First-principles data

cubic In₃AlAs₄ [P4̄3m], Rh atom occupying an Al lattice site, ordered alloy by r2SCAN+rVV10 (remark: this charge state isn't settled) => d_NN(Rh–As) at q = 0 2.40 angstrom, displacement of Rh from the lattice site in charge state 0 0.01 angstrom, d_NN(Rh–As) at q = -1 2.43 angstrom, displacement of Rh from the lattice site in charge state -1 0.01 angstrom